formula	symmetry	system	theory	remark	heat of formation [eV per atom]	experimental value
Nb3WC2N2	Pm	-	PBE	doubtful: it includes the strain energy of another functional's geometry	-0.65	-
β-cuprous iodide	P-3m1	-	PBE+D3(BJ)	-	-0.30	CuI (F-43m): formation enthalpy = -68.2 kJ/mol, or -0.353 eV/atom (298 K)
RuHfSrBaO6	F-43m	-	PBEsol	doubtful: it includes the strain energy of another functional's geometry	-2.70	-
SnSSe	P3m1	P3m1 order with 20% unlike pairs	r2SCAN+D3(BJ)	-	-0.50	-
Ti3Ni4	R-3	-	r²SCAN	-	-0.41	-
K6HgTe4	P63mc	-	PBE+D3(BJ)	doubtful: it includes the strain energy of another functional's geometry	-0.93	-
Al3NPAs	P3m1	-	MACE-MPA-0 (machine-learned potential)	-	-0.56	-
scandium sesquiselenide (Sc2Se3)	R-3m	-	PET-OMat-S+D3(BJ) (machine-learned potential)	-	-1.67	-
indium(III) fluoride (InF3)	Fm-3m	-	r²SCAN	-	-2.30	InF3 (R-3c): formation enthalpy = -1189.9 kJ/mol (298 K)
In5PAs4	R3m	-	PET-OMat-S (machine-learned potential)	-	-0.23	-
Ni2CoSi6	I4/mmm	-	revPBE	-	-0.38	-
InSbSe3	R3m	-	LDA	-	-0.42	-